Calculated properties

crystal & symmetry & case & theory & remark & formation energy [eV] \\
\hline
BaCaZn$_2$Ga$_2$ & P-3m1, #164 & V$_{Zn}^{0}$, 24-atom simulation cell, with respect to the elemental phases & r²SCAN & doubtful & 1.21 \\
La$_2$Rh$_4$Ge$_3$Si & P-4m2, #115 & Ge$_{Rh}^{0}$ (site 1 of 3), 40-atom simulation cell, with respect to the elemental phases & HSE06 & doubtful: it includes the strain energy of another functional's geometry & 1.98 \\
ZrPd$_{14}$Bi & P4/mmm, #123 & V$_{Pd}^{0}$ (site 2 of 5), 32-atom simulation cell, with respect to the elemental phases & SOGGA & doubtful: it includes the strain energy of another functional's geometry & 1.52 \\
AgAsS & Pnma & neutral S vacancy, 48-atom cell, from the pure elements & PBEsol & - & 0.94 \\
Y$_5$Bi$_4$Se & I4/m, #87 & V$_{Y}^{0}$ (next to 5 Bi and 1 Se), 30-atom simulation cell, with respect to the elemental phases & MACE-MPA-0 (machine-learned potential) & - & 2.54 \\
β-InSe & P63/mmc & neutral Se vacancy, 32-atom cell, Se-rich & r²SCAN+D3(BJ) & - & 2.73 \\
Mg$_3$Au$_{12}$In & P4/mmm, #123 & V$_{Mg}^{0}$ (site 2 of 2), 32-atom simulation cell, with respect to the elemental phases & PET-OMAD-S (machine-learned potential) & - & 1.96 \\
Au$_7$Ag$_5$ & C2/m, #12 & V$_{Ag}^{0}$ (next to 2 Ag and 10 Au), supercell of 36 atoms, under gold-rich conditions & PBEsol & - & 0.77 \\
Ca$_6$RhPt & Amm2, #38 & V$_{Ca}^{0}$ (site 2 of 4), 24-atom simulation cell, with respect to the elemental phases & r²SCAN & - & 1.81 \\
Sc$_4$Al$_3$N$_7$ & Cm, #8 & V$_{Sc}^{0}$ (site 1 of 4), 42-atom simulation cell, with respect to the elemental phases & LDA & doubtful: it includes the strain energy of another functional's geometry & 9.41 \\
K$_2$Li$_3$Br$_5$ & C2/m, #12 & V$_{Br}^{0}$ (site 3 of 3), 30-atom simulation cell, with respect to the elemental phases & SevenNet-l3i5 (machine-learned potential) & - & 2.42 \\
Ta2CN & P-3m1 & neutral C vacancy, 32-atom cell, from the pure elements & r²SCAN & - & 1.70 \\
Ga$_2$AlAs$_2$Sb & Pm, #6 & V$_{As}^{0}$ (site 2 of 4), 24-atom simulation cell, with respect to the elemental phases & r²SCAN & - & 3.91 \\
SnSSe & - & S$_{Se}^{0}$ in a sheet, 24-atom simulation cell, with respect to the elemental phases & PBEsol & - & -0.16 \\
Sn$_3$PtS$_8$ & R-3m, #166 & Pt$_{S}^{0}$ (next to 3 Sn), 24-atom simulation cell, with respect to the elemental phases & MACE-MPA-0+D3(BJ) (machine-learned potential) & - & 1.60 \\
YScPd & P31m, #157 & V$_{Pd}^{0}$ (9-fold site), 27-atom simulation cell, with respect to the elemental phases & PBEsol & - & 3.23 \\
Hf3Zr2S6Se4 & P3m1 & neutral Se vacancy (site 3 of 4), 45-atom cell, from the pure elements & r²SCAN+D3(BJ) & - & 3.33 \\
GaAl$_4$B$_3$N$_8$ & Cm, #8 & V$_{Al}^{0}$ (site 4 of 4), 32-atom simulation cell, with respect to the elemental phases & PBEsol & doubtful & 8.50 \\
Sr$_4$PtAg & P4/mmm, #123 & V$_{Sr}^{0}$, 24-atom simulation cell, with respect to the elemental phases & PET-OMAD-S (machine-learned potential) & - & 0.86 \\
RhZn2Ga & P4/mmm & neutral Zn vacancy, 32-atom cell, from the pure elements & HSE06 & doubtful: it includes the strain energy of another functional's geometry & 0.52 \\
CaFe$_2$Al$_3$ & Cmcm, #63 & Al$_{Fe}^{0}$, 24-atom simulation cell, with respect to the elemental phases & PBEsol & - & 0.17 \\
In6Al2P7Sb & R3m & neutral Sb-on-In antisite (site 4 of 6), 48-atom cell, from the pure elements & PBEsol & - & 1.18 \\
Ba$_2$SeH$_2$ & P-3m1, #164 & H$_{i}^{0}$, 30-atom simulation cell, with respect to the elemental phases & PET-OMat-S (machine-learned potential) & - & 0.63 \\
Ga$_2$TeS & Cm, #8 & V$_{Ga}^{0}$ (site 1 of 6), 36-atom simulation cell, with respect to the elemental phases & LDA & doubtful: it includes the strain energy of another functional's geometry & 2.66 \\
Zr$_8$N$_7$ & C2/m, #12 & V$_{N}^{0}$ (site 2 of 4), supercell of 30 atoms, under zirconium-rich conditions & PET-OMat-S (machine-learned potential) & - & -0.44 \\
Ta$_2$NbV$_2$N$_5$ & P3m1, #156 & Nb$_{Ta}^{0}$ (site 2 of 2), 40-atom simulation cell, with respect to the elemental phases & PBEsol & - & 0.03 \\
Mg$_2$In$_3$GaO$_8$ & R-3m, #166 & Ga$_{In}^{0}$, 56-atom simulation cell, with respect to the elemental phases & vdW-DF-cx & doubtful: it includes the strain energy of another functional's geometry & -0.98 \\
IrAu$_2$Zn$_5$ & C2/m, #12 & V$_{Zn}^{0}$ (next to 4 Ir and 8 Zn), 32-atom simulation cell, with respect to the elemental phases & MACE-MPA-0 (machine-learned potential) & - & 0.24 \\
Si5C3 & I-42m & neutral C vacancy (site 2 of 2), 40-atom cell, C-rich & PBEsol & - & -0.36 \\
La4Cu3S4O4 & Fmm2 & neutral Cu vacancy (site 1 of 2), 30-atom cell, from the pure elements & HSE06 & doubtful: it includes the strain energy of another functional's geometry & 1.61 \\
CrPd$_{14}$Te & P4/mmm, #123 & V$_{Pd}^{0}$ (site 4 of 5), 32-atom simulation cell, with respect to the elemental phases & PBEsol & - & 0.77 \\
Ti$_{10}$PdSb$_5$ & C2, #5 & Ti$_{Sb}^{0}$ (next to 10 Ti), 32-atom simulation cell, with respect to the elemental phases & r²SCAN & - & 2.18 \\